DFT results

r2SCAN+rVV10 gives the ligand transfer F* + CCl4 → Cl* + CFCl3, which hands Cl to a top Ga atom (originally bonded to 3 F and 2 O) on fluorinated β-phase Ga2O3(010) with 11.6 F per square nanometre (1.37 nm² cell) (remark: the ligand ends on another atom; the surface is metastable, as it has a lower form) a Cl-Ga distance in the product between the atoms that were meant to bond of 3.56 Å.